crystal; system; theory; remark; grafting energy per molecule from the vapour onto the ungrafted surface (favourable when negative) [eV]
pristine (1̄11) facet of monoclinic-phase ZrO₂; ordered monolayer of the phosphonic acid C6H6F9O3P (R-PO(OH)2 → RPO3H* + H*, R = 1H,1H,2H,2H-perfluorohexyl, H* on a surface anion), 2.25 molecules/nm², 1 per cell; r2SCAN+rVV10 on rev-vdW-DF2 geometries; "not checked against measurements; protons moved, so the layer isn't quite the equation's product"; -4.31